DFT results

An O atom (bonded to 2 In, 1 Ga and 1 Zn; to 1 In, 1 Ga and 1 Zn without the defect; 3.36 Å from the defect) at interstitial H (charge -1; as a hydroxyl; nearest metals Zn at 2.6 Å, In at 2.6 Å, In at 2.7 Å, Ga at 3.0 Å and In at 3.4 Å) in melt-quenched amorphous InGaZnO4 (quench rate 270 K/ps) was studied in HSE06 on r2SCAN geometries (remark: such values missed their lab check; a learned potential made the glass; metals trap two of the electrons, and in HSE06 such forms are almost never as stable as charge +1), where its NQCC C_Q for ¹⁷O equals 1.21 MHz.

gaseous Hf(O)H2 (name: dihydridooxohafnium) was studied in ωB97M-V//ωB97X-D3(BJ), where its Hf 5d contribution to the orbital occupied by the extra electron at the optimized anion geometry equals 36 %, its Hf 6s contribution to the orbital occupied by the extra electron at the optimized anion geometry equals 30 %, its H 1s contribution to the orbital occupied by the extra electron at the optimized anion geometry equals 6 %, its added-electron orbital character not attributable to occupied free-atom shells (geometry-optimized anion) equals 26 % and its RMS radius of the excess-electron orbital in the relaxed anion equals 2.0 Å.

The reaction N-H* + HfCp2Me2 → N-Hf(C5H5)2Me* + CH4 (HfCp2Me2 = bis(cyclopentadienyl)dimethylhafnium) at a full inhibitor layer of acetylacetone (enol) (bound by Hacac + NH2* → C5H7O2* + NH3; 3.4 per nm²), less one molecule per cell, on a-Si3N4 surface bearing 4.3 NH2 groups and 4.3 NH groups per nm² (10 Pa gas pressure, 1.16 nm² cell) was studied in transition-state theory on ωB97M-V//r2SCAN+rVV10 (remark: not checked against measurements; its edge-sharing tetrahedra may be unusually reactive; one patch of a glass that a learned potential made; the slab has a lower form; with estimated vibrations), where its log₁₀ of the net reaction rate per surface site (s⁻¹) at 150 °C, side reactions ignored equals -24.3, its log₁₀ of the net reaction rate per surface site (s⁻¹) at 250 °C, side reactions ignored equals -20.3 and its log₁₀ of the net reaction rate per surface site (s⁻¹) at 350 °C, side reactions ignored equals -17.5.

A Zn atom (bonded to 4 O; 3.92 Å from the defect) at an O vacancy holding one H (charge +1; as H on metal; the missing O was bonded to 2 In, 1 Ga and 1 Zn; nearest metals In at 2.1 Å, In at 2.3 Å, Ga at 2.3 Å, Zn at 3.0 Å and Zn at 3.4 Å) in amorphous oxide with a metal composition of In:Ga:Zn = 2:1:3 was studied in DFT (r2SCAN) (remark: not checked against measurements; a learned potential made the glass; without the cell's charged background, about 0.2 eV higher per unit of positive charge; with the core hole its sign may differ), where its Zn 1s XPS binding energy shift (initial-state approximation) referenced to the mean of all Zn sites in the defect-free film equals -0.03 eV and its ΔEB(Zn 1s, initial state) with respect to the same site in the defect-free cell equals -0.04 eV.

The reaction Mo(cht)(CO)3 → Mo(cht)(CO)2* + CO (Mo(cht)(CO)3 = tricarbonyl(cycloheptatriene)molybdenum) on a-Al2O3 (7.2 OH/nm²) (1.11 nm² supercell) was studied in ωB97M-V//r2SCAN+rVV10 (remark: not checked against measurements; one patch of a glass that a learned potential made; the slab has a lower form), where its energy change of reaction from isolated reactants to adsorbed products equals -0.57 eV, its overall reaction energy, separated reactants to separated products equals -0.29 eV and its product desorption energy equals 0.28 eV.

One impact of a neutral 6.8 eV Xe atom on pristine Pt(111) (45° off-normal incidence, aimed along a line 1.17 Å from one top-layer Pt atom and 1.94 Å from another, substrate temperature 0 K, depths relative to the highest substrate atom, negative above it) was studied in r2SCAN molecular dynamics (remark: one trajectory, not a mean), where its ΔPE at 119.8 fs equals 3.05 eV, its ΔPE at 143.7 fs equals 1.85 eV, its ΔPE at 201.3 fs equals 1.74 eV, its ΔPE at 256.4 fs equals 1.77 eV, its ΔPE at 284.1 fs equals 1.69 eV and its ΔPE at 339.7 fs equals 1.13 eV.

rutile-phase TiO2 containing 4 Al in place of Ti and 2 vacant O sites per 12 formula units (one quasi-random cell, stress-free, space group Pm) was studied in r2SCAN+rVV10 (remark: not checked against measurements), where its effective co-ordination number of titanium equals 5.5, its maximum displacement d_max of Ti from its ideal site equals 0.45 Å and its maximum displacement d_max of O from its ideal site equals 0.27 Å.

A vacancy of Ga next to interstitial H in wurtzite GaN (P63mc) (charge 0, spin 1, about Cs symmetry, nucleus: H with 1 N at 1.03 Å, part of the defect, 2.73 Å from the atom with the most spin) was studied in r2SCAN on HSE06 geometries, where its ¹H Fermi contact coupling equals 0.70 MHz, its ¹H anisotropic hyperfine constant b (A∥ = a + 2b) equals -1.23 MHz and its Voronoi spin population of the atom equals 0.007 electrons.

Within HSE06 at r2SCAN's lattice, nitrogen at an interstitial site (N_i) in carbon (No. 227) (charge +1, C2 but nearly C2v symmetry, local vibrational mode: the 3rd highest of 3) is found to have a harmonic frequency ω of 1439 cm⁻¹.

The reaction [C4H10O3P]* + Ru(PhEt)(Et-chd) → [C4H10O3P]Ru(PhEt)* + Et-chd (Ru(PhEt)(Et-chd) = (1-ethyl-1,4-cyclohexadiene)(ethylbenzene)ruthenium) at a full inhibitor layer of butylphosphonic acid (bound by BuPO3H2 + OH* → PC4H10O3* + H2O; 3.4 per nm²), less one molecule per cell, on amorphous SiO2 with 4.1 OH per nm² (1.45 nm² cell) was studied in HSE06-D3(BJ)//r2SCAN+rVV10 (remark: not checked against measurements; a spectator ligand has slipped on or left its metal; one patch of a glass that a learned potential made; the separated products may be too high; the slab has a lower form), where its overall reaction energy, separated reactants to separated products equals 2.07 eV.

Within r2SCAN+rVV10, the band of the symmetric Si-C stretch of CH3 bonded to Si (one mode per cell) at the reacting site after the step SiMe3(NMe2) → SiMe3* + NMe2* on clean (-111) facet of m-HfO2 (cell area 1.3 nm²) (remark: not checked against measurements; the product may have lower forms) is found to have an infrared band strength per cell for out-of-plane polarisation of 0.2 km/mol.

Within r2SCAN-D4/SMD//B3LYP-D4, the aqueous cleavage of the Si-O bond of C6H18O3Si3 (SMILES C[Si]1(C)O[Si](C)(C)[O:2][Si:1](C)(C)O1, between its mapped atoms) by water (3 additional explicit water molecules, pure water, associative pathway, not the lowest one found) (remark: this method missed its lab check) is found to have a maximum Gibbs energy rise from the reactants or any minimum to a later transition state at 25 °C of 136.4 kJ mol⁻¹.

Within scalar-relativistic r2SCAN, the tin–hafnium neutral-atom pair in isolation (putative electronic ground state) is found to have an energy of the next electron configuration found above the lowest at 1.6 Å separation of 0.11 eV, an energy of the next electron configuration found above the lowest at 1.8 Å separation of 0.48 eV, an energy of the next electron configuration found above the lowest at 2 Å separation of 0.61 eV, an energy of the next electron configuration found above the lowest at 2.2 Å separation of 0.37 eV and an energy of the next electron configuration found above the lowest at 2.4 Å separation of 0.03 eV.

Si(SiH3)F2-H in aqueous solution (prior to attack on the bond marked by the dash) was studied in ωB97M-V/SMD//B3LYP-D4, where its Wiberg bond index of the Si–H bond to the leaving group equals 0.89, its IAO atomic charge at the Si centre equals 1.35 e, its leaving-hydrogen IAO charge equals -0.18 e, its energy of the highest occupied molecular orbital equals -10.514 eV and its lowest virtual orbital energy εL (possibly a diffuse state) equals 1.002 eV.

Within DFT (PBEsol), the (701)[010] symmetric tilt grain boundary in β-Sn (remark: the same calculation in r2SCAN missed its lab check; may depend on the cell's size; the boundary is a wide layer; sensitive to the k-points) is found to have a GB energy of 0.269 J/m^2.

the reaction CH3C(CH2)O* + O* → CH3C(CH)O* + OH* on Mo(110) was studied in optB88-vdW//rev-vdW-DF2 (remark: the same calculation in rev-vdW-DF2 missed its lab check), where its activation energy Ea (reference: reactants adsorbed separately) equals 1.39 eV.

Within r2SCAN-D4//ωB97X-D3(BJ), the gas-phase dissociative ionization e⁻ + MoCp(CO) → Mo(CO)⁺ + Cp + 2 e⁻ (remark: not checked against measurements; a ground state's spin is unsure) is found to have a reaction threshold energy from thermochemistry at 0 K of 10.48 eV.

Within LAK ΔSCF on r2SCAN geometries, an O atom (of a hydroxyl; neighbours Ga at 1.89 Å (which has 4 O), Zn at 2.10 Å (4 O); H at 0.970 Å; 0.97 Å from the defect) at interstitial H (charge +1; as a hydroxyl; nearest metals Ga at 2.3 Å, Zn at 2.4 Å, Ga at 3.3 Å, Zn at 3.3 Å and Zn at 3.4 Å) in amorphous oxide with a metal composition of In:Ga:Zn = 1:3:2 (remark: a learned potential made the glass; without the cell's charged background, about 0.2 eV higher per unit of positive charge) is found to have an O 1s XPS binding energy shift vs. the mean over O atoms in the defect-free film of 1.95 eV.

Within scalar-relativistic LDA, the helium–aluminum neutral-atom pair in isolation (lowest potential curve found, separated-atom asymptote set to zero) (remark: not checked against measurements) is found to have an interaction energy at a separation of 0.25 Å of 429.2 eV, an interaction energy at a separation of 0.3 Å of 300.9 eV, an interaction energy at a separation of 0.35 Å of 223.3 eV, an interaction energy at a separation of 0.4 Å of 172.3 eV, an interaction energy at a separation of 0.45 Å of 135.0 eV and an interaction energy at a separation of 0.5 Å of 106.1 eV.

the reaction H2* + Cl* → HCl* + H* on Si-terminated ZrSi2(021) (axes c < a < b) was studied in harmonic transition-state theory on optB88-vdW//rev-vdW-DF2 (remark: the same calculation in rev-vdW-DF2 missed its lab check on barriers), where its log10 of the forward rate constant in s⁻¹ at 200 °C, per site at unit coverages equals -0.3, its log10 of the forward rate constant in s⁻¹ at 300 °C, per site at unit coverages equals 2.1, its log10 of the forward rate constant in s⁻¹ at 400 °C, per site at unit coverages equals 3.8 and its log10 of the backward rate constant in site⁻¹ s⁻¹ at 300 °C and unit coverages equals 10.2.

Within ωB97X-D3(BJ), the pre-reactive complex in the gas-phase reaction of MoCl5 with C6H5OH to give Mo(OC6H5)Cl4 and HCl (doublet; second reactant: a molecular model of a phenolic hydroxyl; surface modeled: an oxidised carbon mask, or a resist) is found to have a S − ΣS(free reactants) at 298 K, 1 bar of -174.1 J/(mol K), a Hirshfeld group charge Q of the atoms originating from the first reactant of -0.15 e and an excess of spin-up over spin-down electrons on the first reactant's atoms of 1.00.

Within DFT (LDA), anatase TiO2 with 1 Ti replaced by Mg plus 1 Mg interstitial per 16 f.u. (stress-free Pmm2 phase, lowest-energy configuration sampled, parent anatase axes ordered a ≤ b) (remark: not checked against measurements; the cell is polar, so this may be a frozen ferroelectric's response; includes local shifts around the defects) is found to have an ionic polarisation using formal charges of 2.8 μC/cm².

An In atom (bonded to 4 O; 3.43 Å from the defect) at an O vacancy (charge 0; the missing O was bonded to 4 Zn; nearest metals Zn at 1.7 Å, Zn at 1.8 Å, Zn at 2.0 Å, Zn at 2.1 Å and Zn at 2.8 Å) in amorphous oxide with a metal composition of In:Ga:Zn = 1:1:4 was studied in DFT (r2SCAN) (remark: such values missed their lab check, which had only other elements; a learned potential made the glass), where its indium-115 quadrupolar coupling C_Q equals -172 MHz and its EFG asymmetry parameter η equals 0.54.

InGaZnO4:F (R3m, 2.78% substitution on the O site, [F] = 1.4×10²¹ cm⁻³) (crystal with Ga and Zn in separate layers, periodic array of neutral dopants, site beside 1 Ga and 3 Zn, at the undoped r2SCAN lattice, site symmetry m, no spin-orbit coupling) was studied in TASK on r2SCAN geometries (remark: not checked against measurements; another form is close in energy, and other methods may prefer it), where its free-electron-to-donor ratio n/ND equals 1.

magnesium metal (No. 194) was studied in RPBE, where its cohesive energy Ec equals 1.33 eV per atom. Experiment gives Mg (hcp, P63/mmc) a cohesive energy of 1.52 eV per atom.

A C atom (in C6H18HfN3; bonded to 3 H and N; one of 6 alike) of the adsorbed product of the step Hf(NMe2)4 → Hf(NMe2)3* + NMe2* on bare (10-10) facet of hexagonal wurtzite ZnO (adsorbed at a surface density of 0.75 × 10¹⁴ per cm²) was studied in HSE06 ΔSCF on r2SCAN+rVV10 geometries (remark: its lab check passed, but had no case like this; the product may have lower forms), where its BE(C 1s) relative to E_vac of the surface prior to adsorption (single-line experimental calibration) equals 290.81 eV.

Within RPBE on rescaled r2SCAN geometries, a free-standing [001] nanowire (d = 0.48 nm) of dimolybdenum nitride (No. 141) (12-atom Mo8N4 repeat unit) (remark: this method missed its lab check on elements' work functions) is found to have a Φ of 3.38 eV.

A missing silicon atom (v_Si) in hafnium orthosilicate (No. 141) (spin-polarized, total moment 3 μB at charge state +1 and 2 μB at charge state 0) was studied in HISS (remark: the same atoms are lower as another defect; the spin is unsure; this method missed its lab check), where its (+/0) charge transition level above the VBM equals 2.31 eV and its (+/0) charge transition level below the CBM equals 5.89 eV.

[Ce(C4H4O6)(H2O)6]⁺(aq) (dodecahedral, doublet, ligand bound by 2 carboxyl O, protonated at alcohol O ×2; ligand, in any protonation state: L-tartrate) was studied in B3LYP-D4/C-PCM with no outer waters, where its harmonic frequency of the highest-energy normal mode equals 3839 cm⁻¹.

an O vacancy with added H near the interface of amorphous Al2O3 on amorphous InGa3Zn2O8 (0.4 Å into the amorphous Al2O3 from interface 2) was studied in HISS (remark: one site in one model; includes a wider rearrangement of the stack; not checked against measurements), where its detachment energy of hydrogen as a free atom, with the charge state staying at +1 equals 4.48 eV.

Within ωB97M-V/SMD//B3LYP-D4, the aqueous cleavage of the B-N bond of B(NH2)(OH)-NHB(NH2)2 (a cluster model of boron nitride) by HF with H3O⁺ (associative mechanism, 3 additional explicit waters, preformed etchant complex at 1 mol/L) (remark: this method missed its lab check) is found to have a relative electronic energy of the pre-reactive complex (separated reactants set to zero) of -97.1 kJ mol⁻¹, an electronic energy ΔE of the first TS (formation of the boron-fluorine bond) with the isolated reactants as zero of -97.0 kJ mol⁻¹, an electronic energy ΔE of the first intermediate (an adduct) with the separated reactants as zero of -157.4 kJ mol⁻¹, a ΔE(TS2, 3 H transfers) relative to separated reactants of -99.6 kJ mol⁻¹, an electronic energy of the second intermediate (adduct) relative to the isolated reactants of -167.7 kJ mol⁻¹ and a relative electronic energy of the product complex (separated reactants set to zero) of -188.9 kJ mol⁻¹.

Within LAK on r2SCAN geometries, an O atom (bonded to 2 In and 1 Ga; 2.82 Å from the defect) at an O vacancy holding one H (charge +1; as H on metal; the missing O was bonded to 2 In and 1 Ga; nearest metals Ga at 1.9 Å, In at 2.0 Å, In at 2.1 Å, Ga at 3.4 Å and In at 3.6 Å) in amorphous In-Ga oxide (In:Ga = 2:1) (remark: such values missed their lab check; a learned potential made the glass) is found to have a NQCC C_Q for ¹⁷O of 2.95 MHz.